Computed values

We ran OFR2 on BaY2Se3 (P-3m1) and found that its near-Fermi-level density of states (DOS, window half-width ≈ 0.2 eV) is 0.418 states/eV per atom.
When Au2Cu2Mg2ScZr (P-4m2) (fixed Mg2ScZrAu2Ag2 cell) is calculated with PBEsol, the bulk resistivity at room temperature is 36.2 μΩ·cm.
When Be7HgS5Se3 (P3m1) is calculated with r2SCAN+SOC, the E_f is -0.94 eV per atom.
We ran r2SCAN on chalcopyrite Sb2SnZn (remark: without LO-TO splitting) and found that its highest phonon wavenumber at q = 0 (without LO–TO splitting) is 200 cm^-1.
When BrH3S (R3m) (uniaxial strain ε = -3% along [1-100]) is calculated with PBEsol+D4, the E_strained − E_unstrained is 0.910 meV/atom and the uniaxial stress σ (positive in tension) is -0.649 GPa.
We ran r2SCAN+SOC on Au3Bi2SbSn6 (C2/m) and found that its calculated VBM–CBM gap is 0.00 eV.
When LiYNiSi (F-43m) is calculated with MACE-MPA-0 (machine-learned potential), the Hill shear modulus is 57.80 GPa, the E_Hill is 146.0 GPa, the second-order elastic constant C11 is 169.1 GPa, the second-order elastic constant C12 is 69.28 GPa, the second-order elastic constant C44 is 63.75 GPa and the isotropic Poisson ratio (VRH) is 0.263.
We ran PET-OMAD-S (machine-learned potential) on TiAu4 (I4/mmm) and found that its E_f is -0.10 eV per atom.
When chalcopyrite AlGaN2 (-1.5% (001) biaxial strain) is calculated with PBEsol, the E_strained − E_unstrained is 4.504 meV/atom and the mean in-plane stress σ∥ (positive = tensile) is -4.218 GPa.
We ran PBEsol on SSe3TeZn5 (Cm) and found that its cell volume per atom is 22.7 Å³/atom.
We ran HISS on Al2BIn3Sb6 (Pmm2) and found that its cell volume per atom is 29.4 Å³/atom.
We ran PBEsol on CuSiSr (P-6m2) and found that its cell volume per atom is 21.9 Å³/atom.
We ran HSE06 on YRuIrGa2 (I-4m2) and found that its near-Fermi-level density of states (DOS, window half-width ≈ 0.2 eV) is 0.185 states/eV per atom, its Hill shear modulus is 33.69 GPa, its E_Hill is 93.31 GPa, its second-order elastic constant C11 is 242.0 GPa, its second-order elastic constant C12 is 78.96 GPa and its second-order elastic constant C13 is 95.37 GPa.
When Ag2FH2Rb (I4/mmm) is calculated with LDA, the calculated lowest direct band-gap energy E_dir is 1.012 eV.
When AlMo7 (P4/mmm) is calculated with EAM (force field), the Hill shear modulus is 99.82 GPa, the E_Hill is 258.4 GPa, the second-order elastic constant C11 is 343.0 GPa, the second-order elastic constant C12 is 152.2 GPa, the second-order elastic constant C13 is 136.0 GPa and the second-order elastic constant C33 is 351.1 GPa.
We ran HSE06 on B6MgTi2 (P6/mmm) (fixed MgSc2B6 cell) and found that its calculated VBM–CBM gap is 0.00 eV.